Simulation summary

## rutile (TiO2), O vacancy paired with substitutional Mg on the Ti site, charge -1, spin 1/2, about C1 symmetry, nucleus: Ti with 6 O at 1.91 to 2.03 Å, 3.53 Å from the atom with the most spin, mean of 2 alike
hybrid DFT (HSE06) results
remark: hardly checked against measurements for such a metal; much of the isotropic part may be the PAW potential's error; the orbital term is left out, and may be large
isotropic ⁴⁷Ti hyperfine coupling a: -2.21 MHz